formula	system	functional	remark	energy of the +2/+1 transition level relative to the valence-band edge of Si0.75Ge0.25 [eV]	energy of the +1/0 transition level relative to the valence-band edge of Si0.75Ge0.25 [eV]
a Si vacancy near the interface of SiO2 on Si0.75Ge0.25(110) strained to Si	8.7 Å into the Si0.75Ge0.25 from interface 1, at a site bonded to 4 Si	TASK	one site in one model; one charge is only metastable; a nearby site is lower; a lower state of another sort isn't counted; not converged with the cell's size; the same calculation in HSE06 missed its lab check	-0.57	-0.40